Computed values

At the r2SCAN level, monoclinic ordered Cd₀.₅Zn₀.₅Sb₀.₅As₀.₅(111̄) surface (P2₁/c) shows an IP of 4.24 eV. According to HSE06, monoclinic TlAuS (C2/m) has a calculated smallest direct gap of 1.35 eV. At the a fit to the RPA's screening (on r2SCAN's bands) level, Cs4NiPdSbP3 (Imm2) shows an inverse screening length of 1.13 Å⁻¹. At the r2SCAN+rVV10 level, rhombohedral In₃Te₄(0001) surface (R3̄m) shows a surface energy per unit area of 0.15 J/m2.